r²SCAN+rVV10 run on RuNiSi [P3m1], Co substituting for Ni (next to 3 Ni, 6 Ru and 5 Si), 1 in 12 (remark: doubtful: it includes the strain energy of another functional's geometry) finished: substitution energy = 0.21 eV
r²SCAN+SOC run on intermetallic MgZrPtAg [F-43m], Ti_Zr defect, 1/8 substitution (remark: doubtful: it includes the strain energy of another functional's geometry) finished: substitution energy = 0.43 eV
r2SCAN run on CuHfNS [R-3m], I substituting for S, 1 in 8 finished: substitution energy = 2.30 eV
PBEsol run on strontium copper silicide (SrCu3Si2) [P6_3/mmc], Ge_Si defect, 1/12 substitution finished: substitution energy = 0.00 eV
r²SCAN+SOC run on Cu9SbAs2S12 [I-42m], Ge_As defect, 1/4 substitution (remark: doubtful: it includes the strain energy of another functional's geometry) finished: substitution energy = -1.24 eV
r2SCAN run on cotunnite hafnium(IV) oxide, Fe_Hf defect, 1/8 substitution (remark: doubtful: two programs disagree under PBEsol) finished: substitution energy = 8.29 eV
r²SCAN+D3(BJ)-ATM run on Ag2HgSnTe4 [I-42m], In substituting for Hg, 1 in 4 (remark: doubtful) finished: substitution energy = -0.58 eV
r²SCAN+SOC run on SrAg2Al3 [P6/mmm], Zn substituting for Ag, 1 in 12 (remark: doubtful: it includes the strain energy of another functional's geometry) finished: substitution energy = 0.12 eV